| Formula | Symmetry | Case | Method | Remark | Result |
|---|---|---|---|---|---|
| inward transport of F at the Si-terminated hexagonal MoSi2(10-11) surface | - | the most weakly bound atom of an adsorbed layer of 5.6 F atoms/nm² (4 per cell), with the others left on the surface, from its most stable site on the surface to that up to 2.15 Å deep | r2SCAN+rVV10 + harmonic transition-state theory on rescaled rev-vdW-DF2 geometries and vibrations | not checked against measurements; rough, as the saddle is mainly a motion of other atoms; the saddle leads to a state with another adatom moved | log₁₀[k(200 °C)/s⁻¹] -42.1; log₁₀[k(300 °C)/s⁻¹] -32.6; log₁₀[k(400 °C)/s⁻¹] -25.9 |
| vitreous As2Se3 | - | reaction As-Se + HCl → As-Cl + H-Se of one molecule with one As-Se bond, at one 2.42 Å bond picked as typical, with the attacked As bonded to 3 Se, and the leaving Se to 2 As at an angle of 100° to the bond | PBE0-D3(BJ) on r2SCAN+rVV10 geometries | the same calculation in r2SCAN+rVV10 missed its lab check on reaction energies; a learned potential made the glass | ΔEr with respect to the isolated gas molecule and the empty glass host (exothermic if < 0) 0.18 eV |
| anatase TiO2 | I41/amd | Co on Ti's site, charge 0, spin 1/2, about C2v symmetry, nucleus: Co with 6 O at 1.77 to 1.92 Å, part of the defect and with the most spin | r2SCAN on HSE06 geometries | not checked against measurements; a lower, rearranged state exists | e²Qq/h (⁵⁹Co) -131 MHz |
| amorphous indium gallium oxide with an atomic In:Ga ratio of 1:2 | - | O atom (bonded to 3 In and 1 Ga; 3.48 Å from the defect) at an O vacancy with one H 2.7 Å away (charge -1; as H on metal; the missing O was bonded to 1 In and 2 Ga; the metals nearest to the vacant site are Ga at 0.8 Å, In at 2.3 Å, Ga at 2.8 Å, Ga at 3.2 Å and Ga at 3.5 Å) | LAK on r2SCAN geometries | such values missed their lab check; a learned potential made the glass; metals trap two of the electrons, and in HSE06 such forms are almost never as stable as charge +1 | ¹⁷O C_Q 2.03 MHz |